Calculated properties

With RPBE, we obtain for a lone copper adatom at an A step on Cu(111) whose edge has silver in every second site (remark: the added element's arrangement is assumed) a ΔE(terrace → step foot) of -0.408 eV. Calculations on a single Rh adatom at a close-packed step of Rh(100) with DFT (PBEsol) yield a ΔE(terrace → step foot) of -0.486 eV. With r2SCAN+rVV10, we obtain for a Ru(0001) B step with a triangular microfacet, Cu at every third edge position and a single Ru adatom at it (remark: the program warned about an electronic state; functionals disagree on its spin; the slab's magnetism may be an artefact; the added element's arrangement is assumed) a ΔE(terrace → step foot) of -0.624 eV. Calculations on a lone iridium adatom at an A step on Ir(111) whose edge has germanium in every second site with RPBE (remark: the adatom is metastable, as it's lower once it enters or rearranges the surface; the added element's arrangement is assumed) yield a ΔE(terrace → step foot) of -1.268 eV.